Computed values

LAK run on oxygen vacancy in a stack of (001)-oriented monoclinic HfO₂ between two TiN(111) electrodes, 8.4 Å from the electrode's outer plane at interface 1, in the monoclinic HfO2, at a site bonded to 3 Hf, 6.3×10¹³ per cm² (remark: one site in one model; not checked against measurements) finished: defect formation energy at the electrode Fermi level, referenced to O₂ molecules = 6.67 eV, E_scav of this O onto an interior N site of the electrode, that N pushed towards or into the interface (negative = favourable) = 6.79 eV, energy to transfer this site's O onto an already vacant N site of the electrode (negative if energetically favourable) = 1.97 eV, energy to move O from this site to the nearer interface (negative if favorable) = 1.51 eV